Calculated properties

Task: estimate the PET-OMat-S (machine-learned potential) result for YRuIrGa2 (space group I-4m2).
Answer: polycrystalline shear modulus in the Voigt-Reuss-Hill approximation 39.02 GPa, Young's modulus (Voigt–Reuss–Hill average) 106.2 GPa, elastic constant C11 192.6 GPa, elastic constant C12 84.51 GPa, elastic constant C13 102.2 GPa and elastic constant C33 180.9 GPa

Task: estimate the PET-OMat-S (machine-learned potential) result for Ti2RuNiAl2 (space group P-6m2).
Answer: polycrystalline shear modulus in the Voigt-Reuss-Hill approximation 26.84 GPa, Young's modulus (Voigt–Reuss–Hill average) 75.84 GPa, elastic constant C11 229.8 GPa, elastic constant C12 135.1 GPa, elastic constant C13 104.4 GPa and elastic constant C33 178.3 GPa

Q: What does PBEsol give for Y2RuZn2 (space group I4/mmm, #139)?
A: The polycrystalline shear modulus in the Voigt-Reuss-Hill approximation is 35.35 GPa, the Young's modulus (Voigt–Reuss–Hill average) is 93.02 GPa, the elastic constant C11 is 149.0 GPa, the elastic constant C12 is 50.59 GPa, the elastic constant C13 is 61.63 GPa and the elastic constant C33 is 114.8 GPa.

Q: What does PET-OMat-S (machine-learned potential) give for ZrSn2C3 (space group Imm2, #44)?
A: The polycrystalline shear modulus in the Voigt-Reuss-Hill approximation is 51.14 GPa, the Young's modulus (Voigt–Reuss–Hill average) is 135.2 GPa, the Hill-averaged Poisson ratio is 0.322, the aggregate compressional wave velocity V_P is 5.663 km s⁻¹, the speed of sound (shear waves, polycrystal) is 2.904 km s⁻¹ and the θ_D from the mean sound velocity is 379.3 K.

Task: estimate the MACE-MPA-0 (machine-learned potential) result for KNaTl2O2 (space group Cm, #8).
Answer: polycrystalline shear modulus in the Voigt-Reuss-Hill approximation 11.27 GPa, Young's modulus (Voigt–Reuss–Hill average) 28.89 GPa, Hill-averaged Poisson ratio 0.282, aggregate compressional wave velocity V_P 2.479 km s⁻¹, speed of sound (shear waves, polycrystal) 1.367 km s⁻¹ and θ_D from the mean sound velocity 159.3 K

Q: What does PET-OMAD-S+D3(BJ) (machine-learned potential) give for CsRbCu4V2S8 (space group Pm, #6)?
A: The polycrystalline shear modulus in the Voigt-Reuss-Hill approximation is 11.49 GPa, the Young's modulus (Voigt–Reuss–Hill average) is 30.79 GPa, the ω_max(Γ) of the simulation cell is 492.2 1/cm, the RbCu2VS4–CsCu2VS4 mixing energy (Ama2 endmembers as reference) is 1.172 meV per atom, the Hill-averaged Poisson ratio is 0.339 and the aggregate compressional wave velocity V_P is 3.372 km s⁻¹.

Task: estimate the GFN1-xTB (tight binding) result for Ga4PAs2Sb (space group P-42m).
Answer: polycrystalline shear modulus in the Voigt-Reuss-Hill approximation 26.28 GPa, Young's modulus (Voigt–Reuss–Hill average) 68.79 GPa, elastic constant C11 86.11 GPa, elastic constant C12 46.21 GPa, elastic constant C13 47.14 GPa and elastic constant C33 86.43 GPa

Q: What does SevenNet-l3i5 (machine-learned potential) give for Sr2Pt2Si3Ge3 (space group C2, #5)?
A: The polycrystalline shear modulus in the Voigt-Reuss-Hill approximation is 23.59 GPa, the Young's modulus (Voigt–Reuss–Hill average) is 64.84 GPa, the ω_max(Γ) of the simulation cell is 382.5 1/cm, the SrPtGe3–SrPtSi3 mixing energy (I4mm endmembers as reference) is -8.700 meV per atom, the Hill-averaged Poisson ratio is 0.374 and the aggregate compressional wave velocity V_P is 4.050 km s⁻¹.